Calculated properties

Crystal & Theory & Fine-structure parameter D [MHz] & non-axial zero-field splitting parameter E [MHz] & Contact hyperfine parameter a for ¹³C on site C1 [MHz] \\
\hline
NV⁻ in 3C-SiC (2 side C, ε = (+2, +2, −2)%) & PBE (216 sites) & 636.4 & 318 & 47.9 \\